Computed values

BaPtPdIn2 in P4/nmm, (100) surface, 9.5 Å film; MS0 (remark: doubtful: it includes the strain energy of another functional's geometry); γ$_{surf}$ 0.75 J m⁻²
IrRbCsClBr$_5$ in Imm2; AM05; electronic density of states near the Fermi level (within about 0.4 eV) 0.676 states/eV per atom